{"formula": "interstitial Cl in a-InGaZnO₄ at a reduced density of 4.75 g/cm³", "case": "charge -1, as a chloride ion, with Cl bonded to Zn at 2.36 Å, In at 2.50 Å", "xc": "r²SCAN", "remark": "a learned potential made the glass", "wavenumber of the highest harmonic normal mode of the defect in a frozen host [cm⁻¹]": 242, "Bader partial charge on that chlorine [e]": -0.63}